Computed values

Crystal, Space group, Theory, Remark, Energy of mixing from HfZrTiS6 and HfZrTiSe6 in the Cm structure [meV/atom]
HfZrTiSe5S, Cm, rVV10, doubtful: the cell and its end members may not have kept one structure, 4.971